{"compound": "OH-covered SiO2 (101) surface (α-cristobalite model) with 4.9 (Si-O)3Si-OH groups per nm²", "system": "etch step (*O)2SiF2 + HF(g) + NH3(g) → (*O)SiF3 + *OH + NH3(g) (HF breaking the Si-O back bond, with NH3 as the proton's relay; once the site has reacted with 1 HF), A = 1.63 nm² per surface cell", "method": "rev-vdW-DF2//r²SCAN+rVV10", "remark": "not checked against measurements; a proton is already shared or passed in the adsorbed state", "total adsorption energy of both molecules before reaction, negative if bound [eV]": -1.65}
{"compound": "InGaZnO4 (amorphous, 6.9 surface OH per nm²)", "system": "surface O atom (bonded to Ga, and to Al of the adsorbate; accepting an H bond from O; 1.2 Å below the adsorbate-free surface's top heavy atom) beside the adsorbed product of the step O-H* + O-AlEt2* → (O)2AlEt* + C2H6 (earlier: AlEt3 monomer binds at O-H and loses Et as C2H6), at a coverage of 0.86/nm²", "method": "r²SCAN+rVV10", "remark": "one small patch, and a learned potential made the glass; the surface is metastable, as it has a lower form; the product may have lower forms", "bond length d(O-Ga) [Å]": 1.84, "O(surface)-Al(adsorbate) bond distance [Å]": 1.78, "accepted H-bond length (H···acceptor, O donor) [Å]": 2.14}
{"compound": "indium monophosphide (InP)", "system": "P-Be pair (P(In)–Be(In)), charge +1, Cs symmetry, atom: the defect's Be, with 4 P as neighbours", "method": "r2SCAN", "remark": "further local modes may be missing; the cell may be too small", "Einstein wavenumber ν̃_E in the stiffest direction with the remaining atoms held fixed [cm⁻¹]": 472, "middle principal Einstein frequency of the atom with the rest of the lattice held fixed [cm⁻¹]": 427, "Einstein wavenumber along the softest principal axis (all other atoms fixed) [cm⁻¹]": 261}
{"compound": "an O vacancy in amorphous In-Nb oxide (In:Nb = 5:1)", "method": "r2SCAN", "remark": "a learned potential made the glass; not checked against measurements", "standard deviation among sites of the lowest single-hop migration barrier of the vacancy, charge state +2 [eV]": 0.20}
{"compound": "h-boron nitride", "space_group": "P6_3/mmc, hexagonal", "system": "B-Al pair (B(N)–Al(B)), at the experimental lattice parameters, charge state +2", "method": "r2SCAN", "remark": "such values missed their lab check", "N 1s binding energy shift from the defect-free crystal in the initial-state approximation, for one atom 1.7 Å from the defect centre (lower value of 2 site types at this distance) [eV]": 2.36, "N 1s BE(defective) − BE(pristine), initial state only, single atom, higher-valued of 2 kinds of site at 1.7 Å from the defect centre [eV]": 2.74, "initial-state N 1s BE shift vs. pristine bulk (one atom, 2.6 Å from defect center) [eV]": 1.75, "initial-state N 1s BE shift vs. pristine bulk (one atom, 2.7 Å from defect center) [eV]": 3.31, "initial-state N 1s BE shift vs. pristine bulk (one atom, 3.0 Å from defect center) [eV]": 2.94, "initial-state N 1s BE shift vs. pristine bulk (one atom, 3.2 Å from defect center) [eV]": 1.70}
{"compound": "Si(100)-(2×1):H surface (initially one H per dimer atom) with HF added at a coverage of 3.4 nm⁻²", "system": "recoil ejection of F from the surface, outermost F atom with 1 F-Si bond to the surface, recoil along the outward surface normal, 1.18 nm² cell, 0 K", "method": "r²SCAN+rVV10 on r²SCAN geometries", "remark": "the same calculation in r2SCAN missed its lab check on differences between elements' cohesive energies", "single-point removal energy of neutral F with no geometry optimization [eV]": 6.77}
{"compound": "gaseous La(NMe2)2(OH)", "system": "name: bis(dimethylamido)(hydroxo)lanthanum", "method": "ωB97M-V without VV10//ωB97X-D3(BJ)", "remark": "not checked against measurements", "isotropic static electronic polarizability [Å^3]": 18.6}
{"compound": "cluster of 4 Nb atoms on adsorbate-free Ge(100) in the p(2×2) buckled-dimer reconstruction", "system": "unreacted adsorbed state", "method": "HSE06+D3(BJ)//r²SCAN+rVV10", "remark": "the same calculation in r2SCAN+rVV10 missed its lab check; an atom lies within the surface; may include a change of the surface itself; the flat form isn't level", "heaped or upright form energy, taken relative to the flat-lying form [eV]": 1.38}
{"compound": "zero-bias junction of FE ZrO2(001) (Pca2_1) with Ti-terminated TiN(111) on both sides", "system": "8 cation planes thick, rock-salt TiN strained to fit the film, abrupt single-domain model, polarization counted from cubic fluorite, with 1 O added for each outermost cation at its top interface, polarized away from the top interface, planes counted from the interface that the polarization points away from", "method": "r²SCAN+rVV10", "remark": "not checked against measurements", "polar cation–anion off-centring along the film normal in cation layer 1 [Å]": 0.27, "polar cation–anion off-centring along the film normal in cation layer 2 [Å]": 0.23, "polar cation–anion off-centring along the film normal in cation layer 3 [Å]": 0.24, "polar cation–anion off-centring along the film normal in cation layer 4 [Å]": 0.24, "polar cation–anion off-centring along the film normal in cation layer 5 [Å]": 0.25, "polar cation–anion off-centring along the film normal in cation layer 6 [Å]": 0.24}
{"compound": "silyl-transfer reaction TaI5 + Si2Cl6 → Ta(SiCl3)I4 + SiCl3I in the gas phase", "method": "transition-state theory with Eckart tunneling on ωB97M-V//ωB97X-D3(BJ)", "remark": "not checked against measurements", "log10 of the high-pressure-limit rate constant (cm³ molecule⁻¹ s⁻¹) at 100 °C": -41.8, "log10 of the high-pressure-limit rate constant (cm³ molecule⁻¹ s⁻¹) at 200 °C": -36.4, "log10 of the high-pressure-limit rate constant (cm³ molecule⁻¹ s⁻¹) at 300 °C": -32.9, "log10 of the high-pressure-limit rate constant (cm³ molecule⁻¹ s⁻¹) at 400 °C": -30.4}
{"compound": "bare (111) slab of bixbyite-phase In2O3", "system": "O atom (bonded to H and C; donating an H bond to O) of intact adsorbed acetic acid, at a coverage of 0.56/nm²", "method": "r²SCAN ΔSCF on r²SCAN+rVV10 geometries", "remark": "at best metastable, as a reacted form is lower", "O 1s BE (vs. E_vac of the adsorbate-free surface, one-point calibration to experiment) [eV]": 537.02, "O 1s relative binding energy (substrate line set to zero) [eV]": 2.08, "O 1s initial-state shift vs. the substrate line [eV]": 0.02, "final-state (screening) contribution to the O 1s binding energy shift from the substrate line [eV]": 2.06}
{"compound": "clean (0001) surface of β-Si3N4", "system": "C atom (in C6H17N2Si; bonded to 3 H and Si) of reacted SiMe2(NMe2)2 (split into C6H17N2Si (on N and Si) and H (on N)), at a coverage of 0.67/nm²", "method": "r²SCAN+rVV10", "remark": "the surface is metastable, as it has a lower form; other products may be lower", "bond length d(C-H) [Å]": 1.09, "bond length d(C-Si) [Å]": 1.91, "vertical offset Δz from the highest non-H atom of the pre-adsorption surface [Å]": 3.2}
{"compound": "amorphous InGaZnO_x (In/Ga/Zn molar ratio 4/1/1)", "system": "In atom (bonded to 6 O at 2.08 to 2.35 Å), no defects, quench #5", "method": "LAK on r²SCAN geometries", "remark": "such values missed their lab check, which had only other elements; a learned potential made the glass", "C_Q (e²qQ/h) of ¹¹⁵In [MHz]": 132}
{"compound": "ruthenia (RuO2)", "space_group": "P4_2/mnm, tetragonal", "system": "Cl interstitial (Cl(i)), kick-out configuration with Cl on the O site, in equilibrium with 1 bar HCl and 1 bar H2, provided no compound precipitates", "method": "PBEsol on rescaled r²SCAN geometries", "remark": "not checked against measurements; run without spin, though r2SCAN would give the crystal moments", "common logarithm of the equilibrium Cl-to-host atom ratio in solid solution at 100 °C": -85.2, "common logarithm of the equilibrium Cl-to-host atom ratio in solid solution at 400 °C": -49.5, "common logarithm of the equilibrium Cl-to-host atom ratio in solid solution at 800 °C": -32.9}
{"compound": "a-Ga-Zn-O (cation ratio Ga:Zn = 5:1)", "system": "O atom (bonded to 1 Ga and 2 Zn; 3.83 Å from the defect) at an O vacancy with two H 2.7 and 4.2 Å away (charge +2; as one H on metal and a hydroxyl; the missing O was bonded to 3 Ga; the metals nearest to the vacant site are Ga at 2.0 Å, Ga at 2.1 Å, Ga at 2.4 Å, Ga at 2.8 Å and Ga at 3.4 Å)", "method": "LAK on r²SCAN geometries", "remark": "such values missed their lab check; a learned potential made the glass", "electric quadrupole coupling constant C_Q of the O-17 nucleus [MHz]": 4.33}
{"compound": "HfSiO4", "space_group": "I41/amd", "system": "Ni on Si's site", "method": "HSE06", "distance between Ni and its nearest neighbor O in the -2 charge state [Å]": 1.83, "distance of the Ni atom from the lattice site, charge -2 [Å]": 0.11, "distance between Ni and its nearest neighbor O in the -3 charge state [Å]": 1.89, "distance of the Ni atom from the lattice site, charge -3 [Å]": 0.04}
{"compound": "gaseous AsH(OMe)", "system": "name: hydrido(methoxo)arsenic", "method": "binary-encounter-Bethe (BEB) theory on G0W0 levels//ωB97X-D3(BJ)", "remark": "not checked against measurements", "Maxwellian-averaged ionization rate coefficient at an electron temperature of 2 eV [m³/s]": 3.6e-16, "Maxwellian-averaged ionization rate coefficient at an electron temperature of 3 eV [m³/s]": 2.5e-15, "Maxwellian-averaged ionization rate coefficient at an electron temperature of 5 eV [m³/s]": 1.4e-14, "Maxwellian-averaged ionization rate coefficient at an electron temperature of 10 eV [m³/s]": 6.8e-14}
{"compound": "a-Ga-Zn-O (cation ratio Ga:Zn = 1:5)", "system": "O atom (bonded to 1 Ga and 2 Zn; 3.61 Å from the defect) at an O vacancy (charge 0; the missing O was bonded to 1 Ga and 3 Zn; nearest metals Ga at 1.4 Å, Zn at 1.7 Å, Zn at 2.0 Å, Zn at 2.3 Å and Zn at 3.4 Å)", "method": "r2SCAN", "remark": "such values missed their lab check; a learned potential made the glass", "electric quadrupole coupling constant C_Q of the O-17 nucleus [MHz]": 5.04, "quadrupole asymmetry parameter η": 0.62}
{"compound": "thermal ALD TiSi2 from TiI4 + SiH2I2 (in that order) on Si/Ti-terminated C54-TiSi2(131), a < b < c convention", "system": "doses: 10 Pa for 2 s then 100 Pa for 10 s, with 5 s purges", "method": "a mean-field microkinetic model on RPBE//rev-vdW-DF2 (worse than guessing on published processes)", "remark": "this model missed its lab check; some by-products' volatility is assumed; saturation is unsure, as dense layers rebuild the surface; near this end, etching may be this functional's error", "maximum ALD window temperature in a 50–400 °C scan [°C]": 350}
{"compound": "the third transition state in the aqueous cleavage of the In-O bond of In(OH)2(H2O)-OIn(OH)2(H2O) (a cluster model of In2O3) by HF with H3O⁺", "system": "3 further explicit waters, etchant at 1 mol/L, its parts already together, a path on which the metal first binds the new group; at this point: In-O breaks", "method": "B3LYP-D4/C-PCM", "In-O bond distance (bond to the leaving group) [Å]": 2.594, "abs(ν_imag) [cm⁻¹]": 82}
{"compound": "Ru(0001) with 1.0 I/nm² on the terrace", "system": "etch step *Ru + *I → RuI(g) (the Ru is an adatom, and takes I from the terrace), A = 1.01 nm² per surface cell", "method": "RPBE//r²SCAN+rVV10", "remark": "not checked against measurements; its electronic state is in doubt; the open-shell product is less sure", "reaction energy including product desorption [eV]": 4.72, "E_des(product) [eV]": 4.41}
{"compound": "bare GaN(10-10)", "system": "surface N atom (bonded to 3 Ga, and to In of the adsorbate; level with the adsorbate-free surface's top heavy atom) beside intact adsorbed InMe3, coverage 1.01 per nm²", "method": "r²SCAN+rVV10", "remark": "at best metastable, as a reacted form is lower", "shortest N-Ga bond distance [Å]": 1.85, "longest N–Ga bond length [Å]": 1.93, "N(surface)-In(adsorbate) bond distance [Å]": 2.32}
{"compound": "amorphous InGaZnO_x (In/Ga/Zn molar ratio 10/1/1)", "system": "In atom (bonded to 6 O at 2.09 to 2.35 Å), no defects, quench #6", "method": "r²SCAN with semicore states", "remark": "such values missed their lab check, which had only other elements; a learned potential made the glass", "C_Q (e²qQ/h) of ¹¹⁵In [MHz]": -180}
{"compound": "cadmium-doped wurtzite ZnO (8.33% of cation sites)", "system": "(0001) film, εxx = εyy = +1%, single SQS cell (Zn44Cd4O48), lowest unconstrained switching pathway found, 48 f.u. switched", "method": "HSE06 on r²SCAN+rVV10 geometries", "calculated energy gap (at the transition state) [eV]": 2.36}
{"compound": "4H-carborundum", "space_group": "P6_3mc, hexagonal", "system": "Ti-Cl pair (Ti(Si)–Cl(C)), 4H phase, charge state +3, on the C site coordinated by 4 Si at 1.89 Å and the Si site coordinated by 4 C at 1.88 to 1.89 Å", "method": "r2SCAN", "mean QTAIM charge q(C) of 3 atoms 2.3 Å from the centre of the defect [e]": -2.45, "mean QTAIM charge q(Si) of 3 atoms 3.0 Å from the centre of the defect [e]": 2.70, "5-atom average QTAIM charge for the lower-valued of 2 kinds of C site 3.4 Å from the defect centre [e]": -2.72, "Bader charge on a single C atom at 3.4 Å from the defect centre, the higher of 2 distinct values there [e]": -2.58, "mean QTAIM charge q(Si) of 3 atoms 3.6 Å from the centre of the defect [e]": 2.70, "mean QTAIM charge q(C) of 3 atoms 4.4 Å from the centre of the defect [e]": -2.72}
{"compound": "α-quartz germanium(IV) oxide", "space_group": "P3_121, trigonal", "system": "Si-F pair (Si(Ge)–F(O)), charge 0, spin 1/2, about C1 symmetry, nucleus: O with 2 Ge at 1.74 to 1.75 Å, 3.37 Å from the atom with the most spin", "method": "PBEsol on HSE06 geometries", "remark": "this charge is never the stable one", "isotropic hyperfine parameter a for ¹⁷O [MHz]": -11.2, "electron–nuclear dipolar coupling constant T for ¹⁷O (A∥ = A_iso + 2T) [MHz]": -0.49, "¹⁷O CQ [MHz]": -7.44, "spin density integrated over the atom's Voronoi cell [electrons]": 0.010}
{"compound": "a-In-Zn-O (cation ratio In:Zn = 1:5)", "system": "O atom (bonded to 4 Zn; 3.59 Å from the defect) at interstitial H (charge +1; as a hydroxyl; nearest metals Zn at 2.4 Å, Zn at 2.6 Å, Zn at 2.6 Å, Zn at 2.8 Å and Zn at 2.9 Å)", "method": "LAK on r²SCAN geometries", "remark": "such values missed their lab check; a learned potential made the glass; includes a lasting rearrangement of the glass", "electric quadrupole coupling constant C_Q of the O-17 nucleus [MHz]": -1.93}
{"compound": "aqueous oxidation of the Si-H bond of Si-H at a corner of a ten-atom cage cut from silicon and capped with H, as on a (111) face (a cluster model of silicon) by H2O2 with F⁻", "system": "stepwise oxidation mechanism, with 3 additional explicit waters, etchant as a preformed complex at 1 M", "method": "ωB97M-V/SMD//B3LYP-D4", "remark": "this method missed its lab check", "Δ‡G at 25 °C (greatest increase from the reactants or any preceding local minimum) [kJ/mol]": 132.1, "log10 of the Eyring rate constant per bond (s⁻¹) at 25 °C and 1 M preassociated etchant": -10.4}
{"compound": "amorphous In-Ga-Zn oxide (In:Ga:Zn = 1:2:1)", "system": "Ga atom (bonded to 5 O; 2.92 Å from the defect) at an O vacancy with one H 2.3 Å away (charge -1; as H on metal; the missing O was bonded to 1 In, 2 Ga and 1 Zn; the metals nearest to the vacant site are Ga at 1.6 Å, In at 1.7 Å, Ga at 2.5 Å, Zn at 2.6 Å and In at 3.7 Å)", "method": "r2SCAN", "remark": "such values missed their lab check; a learned potential made the glass; metals trap two of the electrons, and in HSE06 such forms are almost never as stable as charge +1", "⁷¹Ga quadrupolar coupling constant C_Q [MHz]": 11.1, "quadrupole asymmetry parameter η": 0.71}
{"compound": "second transition state in the aqueous cleavage of the Si-O bond of Si(OH)2-O in the ring Si(OH)2O(SiH2O)3 (a cluster model of SiO2) by HF", "system": "3 further explicit waters, etchant at 1 mol/L, associative path; at this point: H transfer", "method": "B3LYP-D4/C-PCM", "Si-O bond distance (bond to the leaving group) [Å]": 1.681, "abs(ν_imag) [cm⁻¹]": 433}
{"compound": "ZrSi2", "space_group": "Cmcm", "system": "interstitial Mn", "method": "r2SCAN", "remark": "not checked against measurements", "Mn defect formation energy (reference: elemental bulk Mn) [eV]": -0.26}
{"compound": "amorphous InGaZnO_x (In/Ga/Zn molar ratio 3/1/1)", "system": "O atom (bonded to 4 In; 2.72 Å from the defect) at interstitial H (charge -1; as H on metal; nearest metals Ga at 1.8 Å, In at 1.9 Å, Zn at 3.0 Å, In at 3.4 Å and In at 3.4 Å)", "method": "LAK on r²SCAN geometries", "remark": "such values missed their lab check; a learned potential made the glass; usually not the lowest form at this charge", "electric quadrupole coupling constant C_Q of the O-17 nucleus [MHz]": 2.33}